Calculated properties

Crystal & Case & Theory & Remark & Result \\
\hline
H-covered 3C-SiC(001)-2×1 & band of the bend of SiH bonded to two C and Si (the lower in wavenumber of 2 such; one mode per cell) at the reacting site before the step CH3(g) + H* → CH4(g) (at a surface Si atom), 1.5 nm² surface cell & rev-vdW-DF2 & not checked against measurements; less sure, as it couples to atoms that were held & infrared intensity (per cell, field normal to the surface) 0.0 km/mol \\
electron-impact cleavage of gaseous [AlBr$_3$]2 into the monomer cation AlBr$_3$⁺, a neutral AlBr$_3$ monomer and 2 outgoing electrons & - & B2GP-PLYP-D3(BJ)//ωB97X-D3(BJ) & not checked against measurements & thermochemical threshold energy at 0 K 11.71 eV \\
CCHCHCCHC* → CCHCHC* + CHC* on TiSi$_2$(021) (C49, Si-term., a < c < b) & - & r²SCAN+rVV10//rev-vdW-DF2 & the same calculation in rev-vdW-DF2 missed its lab check & activation barrier from the adsorbed reactant 1.37 eV \\
bare Rh(111) surface & Cl atom (bonded to 3 Rh of the surface) of reacted ClF3 (split into Cl (on Rh) and 3 × F (on Rh)), adsorbed at a surface density of 1.01 × 10¹⁴ per cm² & r²SCAN+rVV10 & other products may be lower & bond length Cl-Rh (to the surface) 2.42 Å; height above the adsorbate-free surface's top heavy atom 1.9 Å \\
an O vacancy holding two H in amorphous InGaZnO4 of low density (4.75 g/cm³) & - & HISS & a learned potential made the glass; not checked against measurements & standard deviation over sites of the reaction energy per H of filling the vacancy from H2 gas (charge 0 when empty and 0 when filled, Fermi level at the conduction band minimum) 0.24 eV; standard deviation over sites of the reaction energy per H of filling the vacancy from H2 gas (charge +2 when empty and 0 when filled, Fermi level at the conduction band minimum) 0.39 eV \\
amorphous In-Ga-Zn oxide (In:Ga:Zn = 4:2:3) & O atom (neighbours Zn at 2.02 Å (which has 5 O), In at 2.09 Å (4 O), In at 2.32 Å (5 O), In at 2.33 Å (5 O); 2.53 Å from the defect) at an O vacancy (charge +2; the missing O was bonded to 1 In, 1 Ga and 1 Zn; nearest metals Zn at 2.1 Å, Ga at 2.4 Å, In at 2.5 Å, In at 3.0 Å and Zn at 3.0 Å), 1 eV broadening, energy scale calibrated to ZnO's measured peak & LAK with a full core hole on r²SCAN geometries & not checked against measurements; a learned potential made the glass & peak cross-section of the O K-edge absorption (1st of 4 peaks) 0.94 Mb; peak cross-section of the O K-edge absorption (2nd of 4 peaks) 0.62 Mb; peak cross-section of the O K-edge absorption (3rd of 4 peaks) 0.49 Mb; peak cross-section of the O K-edge absorption (4th of 4 peaks) 0.46 Mb \\
gas-phase DEA channel W(PF$_3$) + e⁻ → W⁻ + PF$_3$ & - & B2GP-PLYP-D3(BJ)//ωB97X-D3(BJ) & not checked against measurements; includes a large, rough spin-orbit shift; a ground state's spin is unsure & thermochemical threshold energy at 0 K 0.15 eV \\
Nb at a Σ = 11 (332)[1$\bar{1}$0] symmetric tilt GB in body-centred cubic Mo & solute coverage of one atom per 0.93 nm² & RPBE & only its sign in r2SCAN was checked against measurements & Rice-Wang change in the work of separation per solute atom (negative if embrittling) (solute at its most stable site on either fracture surface) 0.04 eV \\